{"compound": "monoclinic HfO₂", "space_group": "#14", "system": "Si–Zr defect pair (Si_Hf–Zr_Hf), charge +1, spin 1/2, about C1 symmetry, nucleus: Hf with 7 O at 2.02 to 2.39 Å, 2.07 Å from the atom with the most spin", "method": "HSE06", "remark": "the isotropic part lacks core polarization", "¹⁷⁷Hf HFC principal value A_ii (lowest in magnitude) [MHz]": -21.5, "intermediate-magnitude principal value of the ¹⁷⁷Hf hyperfine tensor [MHz]": -22.3, "largest-magnitude principal value of the ¹⁷⁷Hf hyperfine tensor [MHz]": -24.9}